DFT-r2SCAN run on LaPt2In2 [I4/mmm] finished: main component Vzz of the EFG tensor at Pt = -16.0 ×10²¹ V/m², EFG asymmetry parameter η at the Pt site = 0.00
r²SCAN+rVV10 with HSE06 band edges run on As2TeSe2 [C2/m], N on Te's site, in the growth that favours it most finished: defect formation enthalpy with the Fermi energy at midgap = 2.64 eV
DFT-r2SCAN run on Mg2Ir2Ge3 [C2/m] finished: main component Vzz of the EFG tensor at Ir = -5.62 ×10²¹ V/m², EFG asymmetry parameter η at the Ir site = 0.02
DFT-r2SCAN run on La2MgZn2 [Cmmm] finished: TC = 91 K, magnetic ordering temperature in the mean-field approximation = 146 K, Weiss temperature = 146 K
DFT-r2SCAN run on amorphous Al0.8Hf0.2O1.6 on monolayer MoSe2 (remark: a learned potential made the glass; this method failed its lab check) finished: density of the dielectric = 4.668 g/cm³, high-frequency dielectric constant of the insulator = 3.088
DFT-r2SCAN run on Sr9In4 [I4/m] finished: N(EF) = 0.77 per eV per atom, Sommerfeld parameter γ from the bare DOS at EF = 23.8 mJ/(mol K²)
DFT-r2SCAN run on Mg2ZnO3 [Cmc21] finished: Fröhlich α (holes) = 4.09
DFT-r2SCAN run on La2CoCuAu [Cmcm], 197Au Mössbauer effect finished: Mössbauer quadrupole splitting of gold = 2.75 mm/s, main component Vzz of the EFG tensor at Au = 24.7 ×10²¹ V/m², EFG asymmetry parameter η at the Au site = 0.54